Calculated properties

InGa3Se4 in Pm by HSE06+D3(BJ) (remark: doubtful: it includes the strain energy of another functional's geometry) -> ΔE_mix vs. R3m InSe and R3m GaSe 15.66 meV/atom